Within r2SCAN meta-GGA, ordered CdSiSb1.5P0.5 (C2, no. 5) (remark: doubtful: it includes the strain energy of another functional's geometry) is found to have a formation enthalpy of -0.03 eV atom⁻¹.